First-principles data

gaseous GaMe(NH2)2, name: diamido(methyl)gallium
functional: B2GP-PLYP-D3(BJ)//ωB97X-D3(BJ)
remark: not checked against measurements
IE_ad: 8.63 eV

gaseous SiF3, name: silicon trifluoride
functional: B2GP-PLYP-D3(BJ)//ωB97X-D3(BJ)
IE_ad: 9.11 eV
adiabatic electron affinity (EA_a): 2.31 eV

gaseous cod, name: 1,5-cyclooctadiene
functional: r2SCAN-D4//ωB97X-D3(BJ)
IE_ad: 8.24 eV

gaseous IrOCl4, name: tetrachlorooxoiridium
functional: B2GP-PLYP-D3(BJ)//ωB97X-D3(BJ)
remark: not checked against measurements
adiabatic ionisation energy to the rearranged cation: 10.02 eV
EA (vertical): 4.06 eV
adiabatic electron affinity (EA_a): 4.59 eV
first VDE of the corresponding monoanion: 4.59 eV

gaseous SeMe(CF3), name: methyl(trifluoromethyl)selenium
functional: B2GP-PLYP-D3(BJ)//ωB97X-D3(BJ)
remark: not checked against measurements
IE_ad: 9.22 eV
EA (adiabatic, anion made up of loosely associated fragments): 0.25 eV
anion VDE (anion is a weakly bound complex of fragments): 3.16 eV

gaseous SiH3OO, name: silylperoxyl radical
functional: CCSD(T)//ωB97X-D3(BJ)
remark: the ion is at best metastable
IE_ad: 9.54 eV

gaseous MnCl2, name: manganese dichloride
functional: ωB97M-V//ωB97X-D3(BJ)
remark: not checked against measurements
IE_ad: 10.76 eV
EA (vertical): 1.59 eV
adiabatic electron affinity (EA_a): 1.62 eV
first VDE of the corresponding monoanion: 1.64 eV

gaseous AlMe2(NSi2H6), name: (disilylamido)dimethylaluminium
functional: ωB97M-V//ωB97X-D3(BJ)
remark: not checked against measurements
IE_ad: 8.82 eV
adiabatic electron affinity (EA_a): 0.12 eV
first VDE of the corresponding monoanion: 1.07 eV

gaseous Ta(NtBu), name: (tert-butylimido)tantalum
functional: CCSD(T)//ωB97X-D3(BJ)
remark: not checked against measurements; a ground state's spin is unsure
IE_ad: 6.97 eV

gaseous SnH(C2H4), name: (ethylene)hydridotin
functional: ωB97M-V//ωB97X-D3(BJ)
remark: not checked against measurements
IE_ad: 6.56 eV

gaseous VBr3, name: vanadium tribromide
functional: B2GP-PLYP-D3(BJ)//ωB97X-D3(BJ)
remark: not checked against measurements; an electronic state is unsure
IE_ad: 8.26 eV
EA (vertical): 2.70 eV
adiabatic electron affinity (EA_a): 3.19 eV

gaseous GaI3, name: gallium triiodide
functional: r2SCAN-D4//ωB97X-D3(BJ)
remark: not checked against measurements
IE_ad: 9.17 eV
adiabatic electron affinity (EA_a): 2.25 eV

gaseous COBr, name: bromooxocarbon
functional: CCSD(T)//ωB97X-D3(BJ)
IE_ad: 8.32 eV

gaseous CHCl2Br, name: bromodichloromethane
functional: r2SCAN-D4//ωB97X-D3(BJ)
IE_ad: 10.30 eV

gaseous RuH2Cl, name: chlorodihydridoruthenium
functional: PBE0-D3(BJ)//ωB97X-D3(BJ)
remark: not checked against measurements; a species has a lower, rearranged form; a ground state's spin is unsure
adiabatic ionisation energy to the rearranged cation: 8.14 eV

gaseous CrOF4, name: tetrafluorooxochromium
functional: ωB97M-V//ωB97X-D3(BJ)
remark: not checked against measurements; the double hybrid and the other functionals disagree; spin-contaminated
adiabatic ionisation energy to the rearranged cation: 12.27 eV

gaseous NbF5(PH3), name: pentafluoro(phosphine)niobium
functional: r2SCAN-D4//ωB97X-D3(BJ)
remark: not checked against measurements; DFT may falsely share the charge between the ion's pieces
IE_ad (cation made up of loosely associated fragments): 9.53 eV

gaseous CoBr2, name: cobalt dibromide
functional: ωB97M-V//ωB97X-D3(BJ)
remark: not checked against measurements; a ground state's spin is unsure
IE_ad: 10.45 eV

gaseous AlHCl, name: chlorohydridoaluminium
functional: PBE0-D3(BJ)//ωB97X-D3(BJ)
IE_ad: 7.55 eV

gaseous Mo(C4H6)(CO)2, name: (butadiene)dicarbonylmolybdenum
functional: B2GP-PLYP-D3(BJ)//ωB97X-D3(BJ)
remark: not checked against measurements; a ground state's spin is unsure
IE_ad: 7.28 eV

gaseous COCl2, name: carbonyl chloride
functional: r2SCAN-D4//ωB97X-D3(BJ)
IE_ad: 11.11 eV

gaseous ZnMe(NCO), name: (isocyanato)(methyl)zinc
functional: r2SCAN-D4//ωB97X-D3(BJ)
remark: not checked against measurements
IE_ad: 10.11 eV
adiabatic electron affinity (EA_a): 0.32 eV
first VDE of the corresponding monoanion: 1.42 eV

gaseous CrBr4, name: chromium tetrabromide
functional: B2GP-PLYP-D3(BJ)//ωB97X-D3(BJ)
remark: not checked against measurements; spin-contaminated; a ground state's spin is unsure
IE_ad: 9.61 eV

gaseous PHMe2, name: dimethylphosphine
functional: B2GP-PLYP-D3(BJ)//ωB97X-D3(BJ)
remark: not checked against measurements
IE_ad: 8.17 eV